amorphous SiO2 with 4.1 OH per nm², reaction O-H* + Ru(EtCp)(dmpd) → O-Ru(EtCp)* + Hdmpd (Ru(EtCp)(dmpd) = (2,4-dimethylpentadienyl)(ethylcyclopentadienyl)ruthenium) at a full inhibitor layer of trimethoxy(propyl)silane (bound by Si(nPr)(OMe)3 + H* → SiC5H13O2* + CH4O; 2.8 per nm²), less one molecule per cell,, 1.45 nm² cell; rev-vdW-DF2//r2SCAN+rVV10 (remark: not checked against measurements; one patch of a glass that a learned potential made; the slab has a lower form); transition-state energy (relative to the separated reactants): 0.32 eV; activation barrier (from the adsorbed state): 1.14 eV; shift of the transition-state energy by the inhibitor (inhibited less uninhibited surface, each at its best site): 0.82 eV; reaction energy (from the separated reactants to the adsorbed products): 0.21 eV; reaction energy (from the separated reactants to the separated products): 1.63 eV
a-Si3N4 surface bearing 4.3 NH2 groups and 4.3 NH groups per nm², reaction Mo(CO)6 → MoC6O6(NH2)* (in which the surface's Si-N bond parts, with what it took from the surface in brackets) at a full inhibitor layer of acetylacetone (enol) (bound by Hacac + NH2* → C5H7O2* + NH3; 3.4 per nm²), 1.16 nm² periodic slab model; HSE06-D3(BJ)//r2SCAN+rVV10 (remark: not checked against measurements; from a constrained structure, not a true saddle; its edge-sharing tetrahedra may be unusually reactive; one patch of a glass that a learned potential made; the slab has a lower form); transition-state energy (relative to the separated reactants): 3.97 eV; activation barrier (from the adsorbed state): 4.47 eV; shift of the transition-state energy by the inhibitor (inhibited less uninhibited surface, each at its best site): 3.09 eV